[r²SCAN molecular dynamics] HF-modified H-Si(110) (originally one H on each top Si, 0.8 HF/nm² added), recoil ejection of H from the surface, kick along the outward normal to the H atom, which has 1 H-Si bond to the surface and lies 1.14 Å below the highest atom, 1.25 nm² cell at 0 K, one trajectory after a recoil of 4.007 eV: H height change z(1.98 fs) − z(0) = 0.54 Å, H height change z(4.24 fs) − z(0) = 1.06 Å, H height change z(7.33 fs) − z(0) = 1.57 Å, H height change z(12.41 fs) − z(0) = 2.06 Å, H height change z(20.51 fs) − z(0) = 2.57 Å, H height change z(31.01 fs) − z(0) = 3.05 Å